First-principles data

formula, space group, case, theory, result
VGaF3, Pm-3m, -1% biaxial strain in the (001) plane, DFT (PBEsol), magnetic moment 0.00 μB per atom
LiTaS3, "Pnma, orthorhombic", "(010) biaxial strain, ε = +2%", DFT (PBEsol), "hole mass (harmonic mean over directions) 0.773 m_e; energy relative to the unstrained cell 5.109 meV/atom; mean in-plane stress, positive in tension 2.314 GPa"
La3TiSb5, "P63/mcm, hexagonal", uniaxial strain ∥ [11-20]: -3%, r2SCAN meta-GGA, volume 27.8 Å³ per atom
Ir2AgCu3Al2, "R3m, rhombohedral", "(0001) biaxial strain, ε = +1%", mBEEF, density of states within about 0.2 eV of the Fermi level 0.416 states/eV per atom
Rb3KIn4Bi4H4, R3m, on the lattice of Rb3KIn4Sb4H4, HSE06 hybrid DFT, mean distance to the nearest neighbour 2.346 Å; mean distance from the Bi site to its 3 nearest neighbours 2.882 Å
LiPtNiGa, "F-43m, cubic", -, HSE06 hybrid DFT, formation energy -0.65 eV per atom
Ba2P2O5, "P4/mmm, tetragonal", -, DFT (PBEsol), volume 13.5 Å³ per atom
AuAgPd2In2, "P3m1, trigonal", "(0001) biaxial strain, ε = +1%", AM05, density of states within about 0.2 eV of the Fermi level 0.383 states/eV per atom